| crystal | space group | functional | spectral reflectance R(λ) at 450 nm [%] | spectral reflectance R(λ) at 550 nm [%] | spectral reflectance R(λ) at 633 nm [%] | spectral reflectance R(λ) at 650 nm [%] |
|---|---|---|---|---|---|---|
| PaS$_6$Tl$_5$ | C2/m, #12 | r2SCAN+rVV10 | 33 | 28 | 29 | 29 |
| SrNiSn2 | Pnma | r2SCAN | 49 | 49 | 44 | 45 |
| Ba$_2$Pd$_5$Si$_4$ | Fmmm, #69 | r2SCAN | 35 | 41 | 46 | 48 |
| LaRh2Zn9 | I41/amd | r2SCAN | 56 | 59 | 61 | 62 |
| AgIn$_4$Ir | I4/mcm, #140 | r2SCAN | 49 | 51 | 56 | 58 |
| HoIrGe2 | Immm | r2SCAN | 44 | 43 | 41 | 41 |
| La2NiIrZn4 | Amm2 | r2SCAN | 52 | 54 | 51 | 51 |
| Ir$_6$MgTi$_5$ | Immm, #71 | r2SCAN | 55 | 54 | 54 | 54 |